We ran r2SCAN+rVV10 on a Ti atom (in C6H18N3Ti; bonded to 3 N, and to Si of the surface) of the adsorbed product of the step Si-H* + Ti(NMe2)4 → Si-Ti(NMe2)3* + HNMe2 on Si0.5Ge0.5(100)-2×1 with 1 ML of H (one on every dimer atom) (coverage 0.82 per nm²) (remark: one random arrangement of the alloy; the product may have lower forms) and found that its d_Ti-N is 1.88 Å, its adsorbate–substrate bond distance d(Ti–Si) is 2.68 Å and its height above the topmost non-hydrogen atom of the adsorbate-free surface is 2.7 Å.